compound  space group  method  result
Eu  Cmme, No. 67  r²SCAN  ε2^inter(0.5 eV) 28; ε2^inter(0.75 eV) 31; ε2^inter(1 eV) 30; ε2^inter(1.25 eV) 22; ε2^inter(1.5 eV) 19; ε2^inter(2 eV) 14
Hf4ZrC4  I4/m  r²SCAN  principal EFG component Vzz at the Hf site 16.6 ×10²¹ V/m²; (Vxx − Vyy)/Vzz at the Hf site 0.22; unsigned quadrupole coupling constant (QCC) of Hf 1351 MHz; highest nuclear quadrupole resonance frequency of hafnium 288 MHz; principal EFG component Vzz at the Zr site 20.0 ×10²¹ V/m²; (Vxx − Vyy)/Vzz at the Zr site 0.00
NaEuGa4  P-6m2, No. 187  r²SCAN  ħω_p 2.82 eV; root-mean-square Fermi velocity 3.48 ×10⁵ m/s; ρ·λ 24.2 ×10⁻¹⁶ Ω m²; ħω_p,min 2.68 eV; maximum plasma frequency 3.06 eV; ρλ along the most favorable axis 20.5 ×10⁻¹⁶ Ω m²
Ba5P2OS  Cmc21, No. 36  r2SCAN+rVV10  mh* (∥ a) 0.22 m₀; hole eff. mass (c direction) 0.93 m₀; hole eff. mass (b direction) 1.4 m₀
Ca3PdSn3Bi2  P-62m, No. 189  r2SCAN+rVV10  average Bader charge of Ca 1.39 e; average Bader charge of Pd -0.97 e; average Bader charge of Sn -0.28 e; average Bader charge of Bi -1.19 e
Ta4GeSiC2  P-6m2, No. 187  r²SCAN  modulus of elasticity in shear 116 GPa; modulus of elasticity 298 GPa; Poisson ratio 0.28; ρ 12.6 g/cm^3; incompressibility K 229 GPa; universal anisotropy index A^U 1.2
Mg3RhIn4  I4/mmm, No. 139  r²SCAN  N_4d(EF) of Rh in states/(eV·Rh atom) 0.58; N_5s(EF) of In in states/(eV·In atom) 0.099; N_5p(EF) of In in states/(eV·In atom) 0.36
NbPtSe5  Cmcm  r2SCAN+rVV10  average volume per atom 22.7 Å3/atom
CuRuBr6  C2/m, No. 12  r2SCAN+rVV10  effective mass of electrons in the layer plane 1.2 m₀; electron DOS effective mass 5.9 m₀; Nc at 300 K 3.6e+20 cm⁻³; E(next same-spin CB) − E(lowest CB) 0.00 eV; hole effective mass 6.5 m₀; effective mass of holes within the layers 6.2 m₀
Pd2AlSn  P4/mmm, No. 123  r²SCAN  real part of the relative permittivity at 633 nm -11; ε″(633 nm) 22
Ca2CuSi  Amm2, No. 38  r²SCAN  real part of the relative permittivity at 633 nm 2.6; ε″(633 nm) 11
SrGa2S4  Fddd, No. 70  r²SCAN  elastic stiffness C44 17.9 GPa; elastic stiffness C55 21.2 GPa; elastic stiffness C66 32.7 GPa
MnCuZnGa  Pmmm  r²SCAN  ε2^inter(0.5 eV) 18; ε2^inter(0.75 eV) 23; ε2^inter(1 eV) 38; ε2^inter(1.25 eV) 51; ε2^inter(1.5 eV) 38; ε2^inter(2 eV) 25
Pd4Cu3Zn  I4/mmm, No. 139  r²SCAN  average volume per atom 13.4 Å3/atom
BaIr3Ga2  P6/mmm  r²SCAN  Ga 4p PDOS per atom integrated over occupied states 2.2; Ga 4p-band center vs. EF (occupied states) -3.79 eV
AgSn2Sb  R-3m, No. 166  r2SCAN+rVV10  real part of the relative permittivity at 633 nm -27; ε″(633 nm) 25
columbite-type MgV2O6  -  HSE  calculated band-gap energy 3.56 eV
FeGaGe  Fddd  r²SCAN  ΔHf 0.02 eV per atom
YIr4In  F-43m, No. 216  r²SCAN  principal EFG component Vzz at the Y site 0.00 ×10²¹ V/m²; principal EFG component Vzz at the In site 0.00 ×10²¹ V/m²
Fe3PdPt2  Imma  r²SCAN  d ln μ/d ln V of the magnetic moment μ 0.38; incompressibility K 204 GPa
Mg2CoH5  P4/nmm, No. 129  r²SCAN  VB1–VB2 splitting 1.60 eV
K2DyBiS4  P2/m, No. 10  r2SCAN+rVV10 shifted to the HSE06 gap  refractive index (589 nm, nearly ⊥ ab plane) 2.44; refractive index along the b axis at 589 nm 2.70; 589 nm refractive index along an indicatrix axis inclined at 4° to a 2.70
Y6As3PSe2  C2/m, No. 12  r²SCAN  bulk elastic modulus 84 GPa
Sc11Ga4Al9  Cmmm, No. 65  r²SCAN  bulk resistivity times mean free path along the axis where the product is largest 88.8 ×10⁻¹⁶ Ω m²